Computed values

Calculations on Al2FeTi3B (space group Fd-3m, no. 227) with PBE yield a lattice constant a of 11.61 Å. Calculations on Fe3Mn5 (space group I4/mmm, no. 139) with PBEsol (remark: doubtful) yield an energy of formation of 0.00 eV/atom. With PBE, we obtain for AlIn2P2Sb (space group I-4m2, no. 119) (+1.5% biaxial strain in the (001) plane) a volume of 27.6 Å³/atom. Calculations on BiTiSr2O6 (space group P4/mmm, no. 123) with vdW-DF2 yield a volume of 15.4 Å³/atom. Calculations on potassium chlorostannate (K2SnCl6) (space group Fm-3m, no. 225) (at 1 GPa) with HSE06 yield a calculated band gap of 3.64 eV. With GFN1-xTB (tight binding), we obtain for ordered GaP0.5As0.5 (space group P3m1, no. 156) (on the lattice of In2PAs) an elastic constant C44 of 23.49 GPa, a Poisson's ratio (Hill average) of 0.141, a longitudinal speed of sound in a polycrystal of 4.093 km/s, a transverse speed of sound in a polycrystal of 2.645 km/s and an elastic Debye temperature of 287.2 K. With PBEsol, we obtain for YNbO4 (space group P2/c) (+0.8% biaxial strain in the (001) plane) a longest distance from Y to its first shell of neighbours of 2.458 Å and a strain normal to the (001) plane of -0.582 %. Calculations on AlY2P3 (space group P-6m2, no. 187) with WC (remark: doubtful: it includes the strain energy of another functional's geometry) yield an energy of formation of -1.04 eV/atom. Calculations on K2Zn6O7 (space group P42/mnm) (+0.75% biaxial strain in the (100) plane) with SevenNet-l3i5 (machine-learned potential) yield an energy relative to the unstrained cell of -1.061 meV/atom and a mean in-plane stress, positive in tension of 0.687 GPa. With GW (G0W0@LDA), we obtain for elemental sulfur (S) (space group P3_121, no. 152) a calculated smallest direct gap of 4.264 eV. With PBE, we obtain for TiNbO4 (space group P-4m2) (at 2.5 GPa) a lattice constant a of 3.470 Å, a lattice constant c of 5.168 Å, a density of 5.463 g/cm³, a mean distance to the nearest neighbour of 1.964 Å, a shortest distance from O to its first shell of neighbours of 1.961 Å and a longest distance from O to its first shell of neighbours of 1.967 Å. Calculations on Sr3LiSbO6 (space group R-3c, no. 167) with SevenNet-l3i5 (machine-learned potential) yield a bulk modulus of 88 GPa. Calculations on lithium zirconium nitride (Li2ZrN2) (space group P-3m1, no. 164) (-1.5% uniaxial strain along [11-20]) with PBEsol (remark: without LO-TO splitting) yield a top optical phonon of 635 cm-1. With Stillinger-Weber (force field), we obtain for HgZn2SeTe2 (space group I-4m2, no. 119) a bulk modulus of 56 GPa. With PBE, we obtain for Fe3CoPt3Ni5 (space group Pmmm) (+0.75% shear strain between [001] and [100]) a density of states within about 0.4 eV of the Fermi level of 0.827 states/eV per atom, a spin polarisation near the Fermi level of -52.10 % and a largest spin moment on one atom of 3.051 μB. With PBEsol, we obtain for ScSbSe3 (space group R3m, no. 160) a density of 5.457 g/cm³, a mean distance to the nearest neighbour of 2.668 Å, a lattice constant a of 3.872 Å, a lattice constant c of 28.38 Å and a mean distance from the Sc site to its 3 nearest neighbours of 2.590 Å. With PET-OMAD-S (machine-learned potential), we obtain for Cd2Zn2S3Se (space group P3m1) (-3% biaxial strain in the (0001) plane) a volume of 21.9 Å³/atom. With rigid-ion Morse (force field), we obtain for ordered Ge0.25Si0.75O2 (space group C2/m, no. 12) (+2% uniaxial strain along [001], other dimensions held) an energy relative to the unstrained cell of 4.655 meV/atom and a uniaxial stress, positive in tension of 8.402 GPa. With LDA, we obtain for iron arsenide sulfide (FeAsS) (space group P2_1/c, no. 14) (+1% biaxial strain in the (100) plane) a calculated band gap of 0.74 eV. Experiment gives unstrained FeAsS (P21/c) a band gap of 0.78 eV. Calculations on tetragonal bismuth(III) oxyiodide with PBE+D3(BJ) yield a calculated band gap of 1.60 eV. Measurements on BiOI (P4/nmm) find a band gap of 1.8 eV (PbFCl type, approximate). Calculations on TiSnTe4 (space group P-3m1, no. 164) with LDA (VWN) yield a density of states within about 0.2 eV of the Fermi level of 0.559 states/eV per atom. With PBEsol, we obtain for Pt3CaSrO8 (space group R3m, no. 160) (-2.4% uniaxial strain along [11-20]) (remark: doubtful) a mean electron mass of 1.44 m_e. With r2SCAN, we obtain for wurtzite aluminum monophosphide (+2% biaxial strain in the (0001) plane, other dimensions held) an energy relative to the unstrained cell of 11.04 meV/atom and a mean in-plane stress, positive in tension of 4.182 GPa. With PBEsol+D3, we obtain for zinc telluride (ZnTe) (+2.4% biaxial strain in the (001) plane) a hole mass (harmonic mean over directions) of 0.144 m_e. In experiments on unstrained ZnTe (zinc blende, F-43m), the hole mass is 0.6 m_e (single value).